First-principles data

[SCAN+rVV10] rhombohedral AuCo₃Sb₁₂ (R-3), neutral Au-on-Sb antisite defect (next to 2 Co), cell size N_atoms = 32: average DOS within approximately ±0.4 eV of the Fermi level = 0.345 states/eV per atom
[GGA-PBEsol] orthorhombic tantalum(V) oxide (Cmmm), Bi substitutional on Ta, 25% Bi substitution: theoretical largest gap near EF = 0.928 eV, theoretical energy gap between occupied and unoccupied states = 0.928 eV; vs measured: undoped Ta2O5 (phase not stated): band gap = 3.9 eV